Simulation summary

Crystal  Space group  Method  Result
CsRb2Ga6Ge7As4  F-43m  r2SCAN+rVV10  atomic volume 24.0 Å³/atom
LaYCu6Ga4Rh4O24  P23  HSE06  computed lowest direct bandgap 1.26 eV; computed energy gap including spin-orbit interaction 1.15 eV
Ga2Ge2O7  C2/c  r2SCAN  atomic volume 12.0 Å³/atom
calcium aluminum oxide (Ca2Al6O11)  P4_2/mnm  r2SCAN  enthalpy of formation -3.29 eV per atom